DFT results

[r²SCAN] B2NbO6Tl [No. 33]: ΔH_f = -2.48 eV atom⁻¹
[r²SCAN+rVV10] proustite Ag3AsS3: calculated E_gap = 1.20 eV [measured: band gap = 2.0 eV (approximate)]
[r²SCAN+D4] Bi2F4Te [No. 8]: mean atomic volume = 19.1 Å³ per atom
[r²SCAN] Ag3Pt [No. 139], (101)-oriented surface: surface energy per unit area = 1.28 J/m²
[r²SCAN] Os4ZnAl6Ge [P2]: ion-clamped dielectric constant (r²SCAN) = 19.34
[HSE06] Al5Bi3O12 [No. 230]: calculated E_g (direct) = 4.59 eV
[r²SCAN with independent particles and G0W0's gap] IrNbO48Sr6Ti4V12 [No. 2], gap: G0W0, wavelength: 589, thickness: 500: variation of the optical absorption onset with polarisation = 1.05 eV, α(589 nm) = 0.00 per μm, theoretical maximum solar cell efficiency for a film 500 nm thick = 12.8 %, ε_∞ (IPA) = 4.41
[r²SCAN] CrHg3O5 [No. 143]: compression modulus = 45 GPa
[r²SCAN] VMo2S4 [C2/m]: theoretical density = 5.32 g cm⁻³, decomposition energy ΔE_d (compound minus competing phases) = 21 meV per atom, cohesive energy per atom = 4.95 eV atom⁻¹
[r²SCAN+rVV10] ordered Zr1.5Ti0.5In2Si3Te [No. 11]: elongation of the crystal's equilibrium form = 1.06, flatness of the Wulff construction = 3.1, percentage of total facet area from the dominant form in the equilibrium morphology = 59 %, ⟨γ⟩_Wulff = 0.70 J/m², nanoparticle formation energy (size 5 nm) = -0.412 eV atom⁻¹, sphericity (Wulff construction) = 0.74
[r²SCAN] Cu2HgIn2S5 [No. 8]: mean atomic volume = 22.1 Å³ per atom
[r²SCAN] Ga2Rh3Ti [No. 67]: net spin moment = 0.00 μ_B/atom
[r²SCAN] SrLa8Zr7N16 [P-1]: mean atomic volume = 15.0 Å³ per atom
[r²SCAN+rVV10] Mg5InAl9Te20 [P1], (212) surface: surface energy per unit area = 0.52 J/m²
[r²SCAN] CsLa7Ge3Te5 [P21/m]: ΔH_f = -1.56 eV atom⁻¹
[r²SCAN] RhSn11Ge4O31F [Fmm2]: G-modulus = 99 GPa, Young's modulus (Y) = 256 GPa
[r²SCAN] S40Ta5V16 [No. 10]: net spin moment = 0.31 μ_B/atom
[r²SCAN+rVV10] AsBeK [No. 129]: G-modulus = 23 GPa, Young's modulus (Y) = 56 GPa
[r²SCAN] Pt4Ru [No. 166]: compression modulus = 282 GPa
[r²SCAN] FeNNi7 [No. 1]: compression modulus = 211 GPa
[r²SCAN] beta-YF3-type F3Lu, (121)-oriented surface: surface energy per unit area = 0.80 J/m²
[r²SCAN] Al8F48InK8Na7Rb8 [No. 225]: compression modulus = 51 GPa
[r²SCAN] YBeAlO4 [Pnma]: calculated E_gap = 5.55 eV
[r²SCAN] CoCuZn2Sb2 [I-42d], (112) surface (remark: on the Zn side of (112), next to Co and Zn): r²SCAN co-adsorption energy of adjacent H2 fragments = -0.96 eV
[r²SCAN+rVV10] CuRb2Se2TaTe2 [No. 43]: net spin moment = 0.00 μ_B/atom
[r²SCAN] Zn2Ti3O8 [P21/c], (211) surface: surface energy per unit area = 1.00 J/m²
[r²SCAN+rVV10, against HSE06's band edges] AgBCuGaS4 [No. 17], S-site P (P_S): deepest defect level measured from the nearest band edge = 0.49 eV, acceptor transition level relative to the valence band maximum = 0.49 eV, classical barrier for nonradiative carrier capture = 9.07 eV
[PBEsol] CrB-type ScSi [Cmcm]: theoretical density = 3.44 g cm⁻³, decomposition energy ΔE_d (compound minus competing phases) = -77 meV per atom, Fermi-level density of states = 0.52 per eV per atom [measured: density = 3.36 g/cm³ (CrB type)]
[r²SCAN] AuTa3 [No. 166]: r2SCAN-calculated hydrogen adsorption energy ΔE_H = -1.11 eV
[PBEsol] Ba10Sr6La4Cu5O10N10 [Immm]: mean atomic volume = 19.0 Å³ per atom
[r²SCAN+rVV10] Li2O6PbTe [No. 146]: mean atomic volume = 10.8 Å³ per atom
[r²SCAN] OsW3Zr2 [No. 166]: ΔH_f = -0.23 eV atom⁻¹